DFT results

Q: What does r2SCAN give for the Σ83 (735)[11-2] symmetric tilt grain boundary in diamond-cubic Ge (remark: not checked against measurements; may depend on the cell's size)?
A: The Griffith work of fracture to the crystal's plain, relaxed surfaces is 1.57 J m-2.